Simulation summary

Task: estimate the HSE06 on r2SCAN geometries result for a Zn atom (bonded to 4 O and 1 H; to 4 O without the defect; 2.03 Å from the defect) at an O vacancy holding one H (charge +1; as H on metal; the missing O was bonded to 2 Ga and 1 Zn; nearest metals Ga at 1.7 Å, Ga at 1.9 Å, Zn at 2.0 Å, In at 3.2 Å and Zn at 3.4 Å) in amorphous In-Ga-Zn oxide (In:Ga:Zn = 1:1:2) (remark: such values missed their lab check; a learned potential made the glass).
Answer: quadrupole coupling C_Q of ⁶⁷Zn 14.6 MHz

Q: What does DFT-r2SCAN give for a Zn atom (bonded to 4 O at 1.94 to 2.08 Å) in amorphous mixed oxide of indium, gallium and zinc in the atomic proportions 1:1:4 (no defects, quench #4) (remark: such values missed their lab check; a learned potential made the glass)?
A: The quadrupole coupling C_Q of ⁶⁷Zn is -13.2 MHz and the field-gradient asymmetry η is 0.69.

Task: estimate the DFT-r2SCAN result for a Zn atom (bonded to 4 O at 1.94 to 2.07 Å) in amorphous InGaZnO4 (no defects, quench #6) (remark: such values missed their lab check; a learned potential made the glass).
Answer: quadrupole coupling C_Q of ⁶⁷Zn 39.7 MHz and field-gradient asymmetry η 0.35

Q: What does LAK on r2SCAN geometries give for a Zn atom (bonded to 5 O; 3.26 Å from the defect) at interstitial H (charge -1; as H on metal; nearest metals Zn at 1.6 Å, Zn at 1.8 Å, Ga at 2.8 Å, Ga at 2.9 Å and Ga at 3.1 Å) in a-Ga-Zn-O (cation ratio Ga:Zn = 1:2) (remark: such values missed their lab check; a learned potential made the glass; usually not the lowest form at this charge)?
A: The quadrupole coupling C_Q of ⁶⁷Zn is 17.1 MHz.